According to r2SCAN on HSE06 geometries, Hf-site Mo in monoclinic HfO₂ (charge +1, spin 1/2, about C1 symmetry, nucleus: Hf with 7 O at 2.04 to 2.28 Å, 3.4 Å from the atom with the most spin) (remark: hardly checked against measurements for such a metal; the isotropic part lacks core polarization) has a ¹⁷⁷Hf isotropic hyperfine parameter a_iso of 5.88 MHz and an axial part (A∥ − A_iso)/2 of the ¹⁷⁷Hf hyperfine tensor of 0.58 MHz.